First-principles data

PdAuAgIn (I-4m2), (100)-oriented surface, 6.2 Å slab; r²SCAN+SOC; WF: 4.44 eV
SrAuAs (P-6m2), (11-20)-oriented surface, 4.4 Å slab; HSE12s; computed minimum direct band gap: 0.485 eV
MgYLuNi9 (R3m); PBEsol; cell volume per atom: 13.2 Å^3/atom
CaPb4S5 (I4/m), gallium substitutional on lead (Ga_Pb), 1 of 12 replaced; vdW-DF2; substitutional energy: 0.96 eV
SrPtIn4 (Cmcm); PET-OMat-S (machine-learned potential); cell volume per atom: 25.3 Å^3/atom
ordered Sn0.25Ge0.75Se0.75Te0.25 (R3m), (11-20)-oriented surface, 4.0 Å slab; LDA (remark: doubtful: it includes the strain energy of another functional's geometry); surface energy σ: 0.36 J/m^2
K2ScRuO6 (Fm-3m), strontium substitutional on potassium (Sr_K), 1 of 8 replaced; r2SCAN (remark: doubtful); substitutional energy: -4.22 eV
Sr3Ca4 (I4/mmm), neutral strontium-site vacancy (V_Sr) (next to 6 Ca and 8 Sr), 35-site supercell; r2SCAN; N(E) within ~0.4 eV of EF: 1.323 states/eV per atom
UBiTe (P4/nmm), (100)-oriented surface, 8.7 Å slab; PBEsol; WF: 4.01 eV
CrSb3S8 (R-3m); HSE03; maximum spin magnetic moment on a single atom: 2.883 Bohr magnetons
Sr2InSn (P21/m), (100)-oriented surface, 12.5 Å slab; r2SCAN; N(E) within ~0.2 eV of EF: 0.604 states/eV per atom
MgAgBi, (110) film, about 12 Å thick, with Hg for the outermost Ag; r2SCAN; computed band gap: 0.00 eV
ordered PtSe1.6Te0.4 (P3m1), neutral platinum-on-tellurium antisite (Pt_Te) (site 1 of 2), 45-site supercell; r²SCAN+D3(BJ); N(E) within ~0.4 eV of EF: 0.240 states/eV per atom
Mg2PdAl (P63/mmc), (0001)-oriented surface, 17.2 Å slab; r2SCAN; WF: 3.07 eV
NiRu7 (P-6m2); r2SCAN; cell volume per atom: 13.2 Å^3/atom
Sr2In (P31m); r2SCAN; lattice parameter a: 9.490 angstrom; lattice parameter c: 4.665 angstrom
Ba2CdPoO6 (Fm-3m), As substituting for Po, 1 in 4; r2SCAN; lattice parameter a: 8.469 angstrom; mean dopant–neighbour distance over the 6 closest atoms: 1.856 angstrom; change in average atomic volume: -2.451 %
MgScRh4 (F-43m), neutral hydrogen in an interstitial position (H_i), 24-site supercell; PBEsol; max. displacement of host atoms: 0.430 angstrom
AsSe2 (C2/m), two-dimensional (2D) nanosheet, layer count 3; r²SCAN+rVV10; harmonic average of the effective mass of holes over crystal directions: 0.285 mₑ
Zr3GeO8 (I-42m); r²SCAN0; computed maximum gap around the Fermi energy: 6.864 eV; computed HOMO-LUMO gap: 6.864 eV
BaCu2In (R-3m), neutral copper-site vacancy (V_Cu), 32-site supercell, all Δμ = 0 relative to the elemental phases; PBEsol; ΔEf: 0.34 eV
C15 CeNi2, platinum substitutional on nickel (Pt_Ni), 1 of 16 replaced; r2SCAN; N(E) within ~0.4 eV of EF: 2.078 states/eV per atom
MnP-type zirconium monotelluride, (110)-oriented surface, 5.0 Å slab; PBEsol; surface energy σ: 1.12 J/m^2
Ti3Cu2O (P4132), (001)-oriented surface, 10.0 Å slab; r2SCAN; WF: 3.83 eV